H_i in amorphous InGaZnO4 with a low mass density of 5.24 g/cm³, realization no. 5 of the 168-atom cell by HSE06 + transition-state theory with r²SCAN prefactors (remark: a learned potential made the glass; the activation energy is too high, to judge by measurements) => log10 diffusion coefficient (cm²/s) of the defect with charge +1 at T = 100 °C -14.8, log10 diffusion coefficient (cm²/s) of the defect with charge +1 at T = 200 °C -12.0, log10 diffusion coefficient (cm²/s) of the defect with charge +1 at T = 300 °C -10.3, log10 diffusion coefficient (cm²/s) of the defect with charge +1 at T = 400 °C -9.1